Simulation summary

compound	theory	remark	E_th (thermochemical, 0 K) [eV]
appearance of Cl⁺ from gaseous MoOCl4 under electron impact (co-products: MoOCl3 + 2 e⁻)	r2SCAN-D4//ωB97X-D3(BJ)	not checked against measurements	15.36